Relaxed structures from a DFT study of one Se atom on free-standing graphene with a divacancy rebuilt as three pentagons and three heptagons

They can include metastable forms, forms that only their symmetry keeps from distorting, and reference structures, such as a clean host or a free molecule. Many lattices were held, and may come from another functional. Learned potentials proposed many of the starting structures, and made any amorphous part.

A sheet (70 C and 1 Se atoms), relaxed in r2SCAN+rVV10:
71
Lattice="14.7365 0 0 -7.3683 12.7622 0 0 0 14" pbc="T T F"
C 6.218 0.702 5.922
C 8.706 0.712 5.918
C 11.252 0.725 5.922
C 13.984 1.299 5.939
C 7.448 1.413 5.938
C 9.949 1.423 5.927
C 12.46 1.51 5.921
C -0.176 2.687 5.938
C 9.845 2.849 5.939
C 12.247 2.905 5.915
C -1.276 3.593 5.915
C 11.029 3.604 5.926
C 1.163 4.852 5.943
C -1.267 4.996 5.91
C 11.013 5.03 5.93
C -2.496 5.731 5.912
C -0.02 5.652 5.914
C 2.421 7.021 5.947
C -0.011 7.078 5.902
C -2.499 7.154 5.904
C -1.241 7.817 5.89
C 1.221 7.777 5.912
C -3.735 7.895 5.92
C -1.221 9.229 5.875
C 1.246 9.209 5.897
C 3.669 9.167 5.943
C -3.739 9.325 5.908
C 0.028 9.928 5.876
C 2.483 9.918 5.912
C -2.456 9.952 5.872
C 0.087 11.347 5.879
C 2.588 11.347 5.909
C 5.1 11.265 5.938
C -2.392 11.352 5.861
C 3.883 12.045 5.922
C -3.606 12.064 5.896
C -1.151 12.055 5.879
C 1.339 12.053 5.899
C 3.776 0.683 6.005
C 4.968 1.399 5.985
C 2.36 2.695 6.05
C 4.905 2.812 6.033
C 7.389 2.833 5.976
C 1.123 3.373 5.969
C 3.616 3.443 6.038
C 6.131 3.529 6.012
C 8.602 3.557 5.965
C 3.63 4.875 6.003
C 6.122 4.949 6.012
C 8.58 4.99 5.977
C 2.398 5.579 5.967
C 4.867 5.612 6.005
C 7.348 5.683 5.999
C 9.782 5.75 5.954
C 4.873 7.034 5.991
C 7.343 7.113 5.998
C 9.764 7.189 5.954
C 3.649 7.737 5.963
C 6.101 7.765 5.998
C 8.527 7.919 5.982
C 6.095 9.169 5.99
C 8.477 9.393 5.984
C 4.886 9.863 5.956
C -4.996 10.106 5.951
C 7.199 10.06 5.996
C -4.914 11.524 5.965
C 6.601 11.489 5.969
C 7.297 12.76 5.991
C 2.438 1.215 6.216
C -5.896 12.736 6.214
Se 1.792 0.545 8.139

A sheet (70 C and 1 Se atoms), relaxed in r2SCAN+rVV10:
71
Lattice="14.7365 0 0 -7.3683 12.7622 0 0 0 14" pbc="T T F"
C 11.002 5.015 5.844
C -2.514 5.719 5.845
C 3.737 0.682 5.877
C 6.197 0.69 5.882
C 8.688 0.697 5.892
C 11.231 0.707 5.917
C 2.411 1.188 5.884
C 4.947 1.388 5.881
C 7.431 1.398 5.885
C 9.933 1.405 5.896
C 12.428 1.488 5.944
C 2.345 2.633 5.894
C -0.174 2.721 5.948
C 4.889 2.792 5.884
C 7.375 2.819 5.881
C 9.833 2.83 5.878
C 12.236 2.889 5.872
C 1.105 3.368 5.913
C 3.6 3.412 5.889
C 6.122 3.514 5.881
C 8.591 3.538 5.874
C -1.29 3.587 5.875
C 11.018 3.582 5.855
C 1.147 4.84 5.896
C 3.612 4.85 5.889
C 6.108 4.927 5.878
C -1.281 4.989 5.859
C 8.57 4.971 5.864
C -0.037 5.639 5.881
C 2.383 5.565 5.89
C 4.848 5.587 5.883
C 7.337 5.665 5.869
C 9.772 5.729 5.852
C 2.404 7.003 5.888
C 4.854 7.011 5.882
C -2.518 7.142 5.854
C -0.029 7.068 5.878
C 7.332 7.093 5.867
C 9.753 7.17 5.854
C 3.634 7.719 5.888
C 6.084 7.744 5.875
C -1.259 7.803 5.867
C 1.201 7.762 5.886
C -3.755 7.879 5.854
C 8.515 7.895 5.862
C 3.654 9.15 5.892
C 6.076 9.144 5.878
C -1.244 9.218 5.872
C 1.226 9.195 5.888
C -3.764 9.314 5.86
C 8.474 9.371 5.866
C 4.871 9.844 5.892
C -2.478 9.937 5.866
C 0.009 9.914 5.883
C 2.468 9.902 5.894
C 7.183 10.035 5.873
C -5.021 10.088 5.863
C 5.095 11.247 5.901
C -2.417 11.343 5.87
C 0.068 11.336 5.886
C 2.575 11.328 5.899
C 6.624 11.437 5.886
C -4.95 11.538 5.864
C -3.626 12.049 5.867
C -1.168 12.042 5.88
C 1.325 12.036 5.895
C 3.878 12.024 5.906
C -5.884 12.724 5.874
C 7.386 12.688 5.916
C 13.982 1.261 6.161
Se 14.053 1.177 8.156

A sheet (70 C and 1 Se atoms), relaxed in r2SCAN+rVV10:
71
Lattice="14.7365 0 0 -7.3683 12.7622 0 0 0 14" pbc="T T F"
C 3.853 0.716 5.912
C -3.515 12.047 5.911
C 6.208 0.722 5.966
C 5.011 1.459 5.952
C -2.356 11.304 5.951
C -1.161 12.04 5.967
C 2.596 1.229 6.223
C 7.378 1.455 6.194
C 4.926 2.864 6.2
C -2.442 9.9 6.201
C 0.011 11.307 6.197
C -4.77 11.535 6.221
C 7.356 2.889 6.336
C 6.129 3.607 6.338
C -1.238 9.156 6.341
C -0.013 9.873 6.341
C 1.836 0.004 6.425
C 8.55 0.721 6.409
C 3.655 3.48 6.398
C -3.712 9.284 6.397
C 1.181 12.04 6.412
C 2.434 2.667 6.463
C -4.935 10.098 6.461
C 8.55 3.608 6.573
C 3.652 4.913 6.601
C 6.115 5.022 6.561
C -1.255 7.741 6.564
C -3.717 7.85 6.599
C 1.182 9.153 6.58
C 9.698 1.45 6.73
C 8.55 5.039 6.666
C 2.41 5.585 6.711
C 4.872 5.69 6.665
C 7.33 5.771 6.67
C -0.038 6.991 6.675
C -2.496 7.074 6.666
C 9.779 7.179 6.707
C 1.181 7.724 6.673
C 2.331 11.312 6.734
C 9.747 2.871 6.761
C 1.197 3.353 6.758
C 1.191 4.814 6.762
C -0.037 5.556 6.811
C 9.778 5.736 6.757
C 2.411 7.026 6.763
C 7.332 7.207 6.806
C 8.558 7.949 6.758
C 8.564 9.412 6.756
C 2.377 9.891 6.767
C -1.275 4.856 6.949
C 10.997 4.974 6.868
C -2.496 5.64 6.856
C 4.873 7.122 6.856
C 3.628 7.788 6.872
C 6.094 7.908 6.947
C 0.627 0 7.022
C 10.978 3.541 6.975
C 3.61 9.221 6.98
C 10.827 0.723 7.104
C -0.039 2.609 7.096
C 7.328 10.152 7.092
C 3.458 12.038 7.106
C 12.175 2.772 7.245
C -1.283 3.422 7.165
C 6.087 9.34 7.162
C 4.806 9.991 7.247
C -0.097 1.2 7.329
C 7.271 11.565 7.322
C 11.983 1.364 7.439
C 4.616 11.398 7.442
Se 13.217 0 8.089
